Calculated properties

| Crystal | Space group | Case | Functional | Computed largest energy gap near the Fermi level [eV] | Computed occupied-unoccupied gap [eV] | experiment |
|---|---|---|---|---|---|---|
| Ga6NP2As3 | Pm | - | Hartree-Fock | 5.656 | 5.656 | - |
| Sc2In3GaN6 | Pm | neutral In-on-Sc antisite (site 2 of 2), 24-atom cell | HSE06 | 1.480 | 1.480 | - |
| B1 lead(II) selenide | - | substitutional Si impurity at the Pb site, 25% Si | HSE06 | 0.374 | 0.374 | undoped PbSe (rocksalt, Fm-3m): band gap = 0.26 eV (direct) |
| Hg2Zn2STe3 | Cm | substitutional Cd impurity at the Zn site (next to 4 Te), 1 in 8 | HSE06 | 0.601 | 0.601 | - |